We ran HSE06 on r2SCAN geometries on a Ga atom (bonded to 4 O; to 5 O without the defect; 2.15 Å from the defect) at an O vacancy (charge +2; the missing O was bonded to 2 Ga and 1 Zn; nearest metals Ga at 2.1 Å, Zn at 2.2 Å, Ga at 2.6 Å, Zn at 3.0 Å and In at 3.2 Å) in amorphous form of InGaZnO4 (remark: such values missed their lab check; a learned potential made the glass) and found that its ⁷¹Ga quadrupolar coupling constant C_Q is -14.3 MHz.